First-principles data

- GaN (P63mc), wurtzite structure, in tension along [0001], other stresses relaxed: DFT (r2SCAN) minimum Ga–N distance at maximum stress among atoms that are neighbors in the unstrained crystal 1.96 Å, length of the longest original Ga–N bond at the stress maximum 2.22 Å
- MoNiP2 (P63/mmc), r2SCAN structure: LAK (ρ₀λ)_a, constant mean free path 23.3 ×10⁻¹⁶ Ω m², resistivity–mean free path product for transport along c, constant-λ approximation 21.7 ×10⁻¹⁶ Ω m², resistivity × mean free path (constant MFP, based on direction-averaged conductivity) 22.7 ×10⁻¹⁶ Ω m²
- amorphous TiO2 with 4.1 OH/nm², reaction O-H* + MoO2(acac)2 → O-MoO(OH)(acac)2* (MoO2(acac)2 = bis(acetylacetonato)dioxomolybdenum), 1.46 nm² cell, gas at 10 Pa: transition-state theory on r2SCAN+rVV10 (remark: this method missed its lab check on sticking probabilities; a higher saddle may lie on the way; a lower path may exist; a lower, reacted state exists; one patch of a glass that a learned potential made; the product can fall back, so it assumes a further step that takes 1 s; with estimated vibrations) log₁₀ of the net reaction rate per surface site (s⁻¹) at 150 °C, side reactions ignored -7.2, log₁₀ of the net reaction rate per surface site (s⁻¹) at 250 °C, side reactions ignored -6.4, log₁₀ of the net reaction rate per surface site (s⁻¹) at 350 °C, side reactions ignored -8.1, log₁₀ of the net reaction rate per surface site (s⁻¹) at 450 °C, side reactions ignored -9.4
- gas-phase DEA reaction SbH2(SiH3) + e⁻ → SbH(SiH3) + H⁻: ωB97M-V//ωB97X-D3(BJ) (remark: not checked against measurements) thermodynamic threshold energy at 0 K 1.99 eV
- isolated system of one neutral tellurium atom and one neutral bismuth atom, lowest electronic state found, relative to the separate atoms: scalar-relativistic ωB97M-V (remark: not checked against measurements) energy relative to the separated atoms at R = 0.9 Å 605.8 eV, energy relative to the separated atoms at R = 1 Å 385.6 eV, energy relative to the separated atoms at R = 1.1 Å 248.0 eV
- polar orthorhombic (Pca21) ZrO2 with Sc on 6.25% of the cation sites and compensating vacancies on 1.56% of the O sites, (001) film at -1% biaxial strain, one quasi-random Zr30Sc2O63 cell, uniform polarization reversal through the tetragonal structure: DFT (LDA) (remark: the same calculation in r2SCAN+rVV10 missed its lab check; real films switch at far lower fields) intrinsic coercive field from the maximum slope of the switching path, forward 7.9 MV/cm, backward-switching intrinsic Ec, from the steepest gradient of the energy–polarization path 7.6 MV/cm
- a free-standing (001) film of 6 cation layers cut from tetragonal (P42/nmc) ZrO2, indexed on a 3.6 × 3.6 × 5.2 Å cell, with 1 HF taken up on each face per 26 Å² cell: HSE06 on r2SCAN+rVV10 geometries (remark: not checked against measurements; the film left that phase as it relaxed, and what it became depends on the search; sensitive to the arrangement of H; the k-mesh can miss a band edge) ionisation energy (mean of both faces) 8.75 eV, EA (average of both surfaces) 3.15 eV, computed bandgap energy (counting any surface states) 5.60 eV
- second intermediate in the aqueous cleavage of the Si-O bond of Si(OH)3-OGa(OH)2(H2O) (a cluster model of a silicate of Ga) by water (helped by H3PO4), 3 further explicit waters, etchant at 1 mol/L, associative path; at this point: adduct: B3LYP-D4/C-PCM distance between the central Si and the leaving O 1.728 Å
- hexagonal La2O3 (P-3m1), interstitial H, charge 0, spin 1/2, about D3d symmetry: DD-PBE0 on HSE06 geometries (remark: this charge is never the stable one) total spin population on the H atoms 0.65 electrons, total spin population on the La atoms 0.00 electrons, total spin population on the O atoms 0.35 electrons
- MoO2Cl2(ads) → MoO2Cl(ads) + Cl(ads) on Mo(110) at a H precoverage of 10.7 nm⁻², 1.12 nm² cell: RPBE//rev-vdW-DF2 Ea,app (from the gas-phase reactant) -1.54 eV, transition-state energy relative to that on the clean surface, both referenced to the gas phase 0.85 eV
- the reaction AlH* → Al* + H* on Al-terminated θ-CuAl2(001): harmonic transition-state theory on r2SCAN+rVV10//rev-vdW-DF2 (remark: the same calculation in rev-vdW-DF2 missed its lab check on barriers) log10 kf(200 °C) in s⁻¹ 7.8, log10 kf(300 °C) in s⁻¹ 8.8, log10 kf(400 °C) in s⁻¹ 9.5, log10 of the backward rate constant in site⁻¹ s⁻¹ at 300 °C and unit coverages 9.3
- surface reaction CH3N_ads → CH2N_ads + H_ads on TiN(100), N/Ti termination: r2SCAN+rVV10//rev-vdW-DF2 (remark: not checked against measurements) energy change of the surface reaction, each species adsorbed on its own 0.75 eV
- Sc(Hf) substitutional point defect at the 180° domain wall with (100) wall plane in FE orthorhombic Pca2_1 HfO2, with the tetragonal pattern kept and the polar layers in register, charge -1, defect at (0, 0, 0) of the non-polar parent's cell, one defect per 51 Å² of wall, wall moving with oxygen staying in its cation tetrahedron: r2SCAN+rVV10 (remark: not checked against measurements; depends on the cell's width) barrier to domain-wall motion in the defect-free reference, same wall area 0.308 eV
- amorphous HfO2 with 6.7 OH/nm², reaction HfCl4 → HfCl3* + Cl* at a full inhibitor layer of aniline (bound by aniline + OH* → C6H6N* + H2O; 4.2 per nm²), 1.19 nm² cell, gas at 10 Pa: transition-state theory on optB88-vdW//r2SCAN+rVV10 (remark: not checked against measurements; an unconfirmed saddle; one patch of a glass that a learned potential made; other bonds change too; with estimated vibrations) log10 of the first-order rate constant for reaction of the adsorbed species, in s⁻¹, at 250 °C -6.4
- β-Si3N4(0001) with 6.0 NH2 and 6.0 NH per nm², C atom (bonded to 3 H and N; one of 6 alike) of intact adsorbed Al(NMe2)3, coverage 0.67 per nm²: PBEsol ΔSCF on r2SCAN+rVV10 geometries (remark: not checked against measurements) ΔEB(C 1s) relative to C bonded to 3 H and N in Al(NMe2)3(g) -2.06 eV
- a-InGaZnO (In:Ga:Zn = 10:1:1), Zn atom (bonded to 4 O; 3.15 Å from the defect) at an O vacancy (charge +2; the missing O was bonded to 3 In and 1 Zn; nearest metals Zn at 2.3 Å, In at 2.3 Å, In at 2.4 Å, In at 2.7 Å and Zn at 3.1 Å): DFT (r2SCAN) (remark: not checked against measurements; a learned potential made the glass; without the cell's charged background, about 0.2 eV higher per unit of positive charge; with the core hole its sign may differ) initial-state Zn 1s core-level binding energy shift relative to the Zn average in the defect-free film 0.44 eV, initial-state chemical shift of the Zn 1s XPS binding energy from the same atom's defect-free value 0.16 eV
- C (Fd-3m), Cd on a lattice site (Cd_C): DD-RSH-CAM spectral width of the emission at T = 300 K (e⁻ capture, initial q = 0) 0.25 eV
- Ir(111)/Ru(0001) (coherent interface, interfacial solute: N), one solute atom per 0.77 nm², matched at 1:1 surface cells, rotated by 0°, Ru strained by 0.5% and 0.5%: DFT (PBEsol) (remark: the same calculation in r2SCAN missed its lab check; an idealized interface, with no sites tried inside the Ru; the conductor would break within itself first) ΔW_sep per solute atom (Rice-Wang), solute on the Ir fracture surface, negative for embrittlement -2.44 eV
- the second transition state in the aqueous oxidation of the Si-Si bond of SiH3-SiH3 (a cluster model of silicon) by HO2⁻, 3 further explicit waters, etchant at 1 mol/L, multistep oxidation; at this point: Si-O forms, Si-Si breaks and O-O breaks: B3LYP-D4/C-PCM Si–Si_LG distance (LG: leaving group) 2.491 Å, magnitude of the imaginary vibrational frequency 383 cm-1, silicon–oxygen separation along the forming bond 2.613 Å, forming bond–leaving group bond angle 40 °
- outward diffusion of F at the Si-terminated C54-TiSi2(111) surface, axes a < b < c, the most weakly bound atom of an adsorbed layer of 4.4 F atoms/nm² (3 per cell), with the others left on the surface, from its most stable site 2.15 to 4.3 Å deep to that up to 2.15 Å deep: rev-vdW-DF2 (remark: not checked against measurements; the clean surface is partly reconstructed; a lower route may have been missed) overall activation energy (no ZPE) 0.29 eV, ZPE-corrected barrier minus uncorrected barrier -0.02 eV, frequency factor at 300 °C 5.5e+12 s⁻¹
- pristine iridium (111) substrate, surface Ir atom (bonded to 9 Ir, and to O of the adsorbate; level with the adsorbate-free surface's top heavy atom) beside reacted SOCl2 (split into OS (on Ir) and 2 × Cl (on Ir)), coverage 0.98 per nm²: PBEsol ΔSCF on r2SCAN+rVV10 geometries (remark: other products may be lower) EB(Ir 4f7/2) (EF = 0, calibrated to one experimental line) 60.68 eV, Ir 4f7/2 binding energy shift relative to the substrate peak -0.13 eV
- YPb2 (Cmcm), r2SCAN structure, axes c < a < b: r2SCAN + spin-orbit coupling + Boltzmann transport with a constant mean free path (remark: not checked against measurements) transverse ordinary magnetoresistance Δρ/ρ0 (three-axis mean, B × mean free path = 100 T·nm) 2.0 %, transverse ordinary magnetoresistance Δρ/ρ0 (three-axis mean, B × mean free path = 1000 T·nm) 52 %, orbital LMR at B × MFP = 100 T nm (mean of three axes) 1.0 %, orbital LMR at B × MFP = 1000 T nm (mean of three axes) 23 %
- rutile SnO2 (P42/mnm), complex formed by O-site N and an O-site vacancy (N_O–V_O), charge +2, spin 1/2, about C2v symmetry, nucleus: O with 3 Sn at 2.02 to 2.09 Å, 4.05 Å from the atom with the most spin, mean of 2 alike: DD-PBE0 on HSE06 geometries ¹⁷O hyperfine coupling (Axx + Ayy + Azz)/3 -0.55 MHz, ¹⁷O dipolar hyperfine coupling T (A∥ = a_iso + 2T) 0.16 MHz, eQV_zz/h at the ¹⁷O nucleus 7.12 MHz, spin-up minus spin-down electron count in the atom's Voronoi cell 0.001 electrons
- Cu (Fm-3m), substitutional-interstitial Ag-N pair (Ag on the Cu site), 108-site supercell, 2.20 Å apart, sharing 4 host neighbours, N beside 5 Cu: PBEsol on rescaled r2SCAN geometries (remark: not checked against measurements) binding energy (positive for attraction) -0.435 eV